Computed values

## an O vacancy in amorphous InGaZnO4 (cooled at 3 K/ps), 168-atom sample no. 4
HISS results
remark: a learned potential made the glass; not checked against measurements
long-range migration barrier from the lowest-energy site, charge state +2: 2.14 eV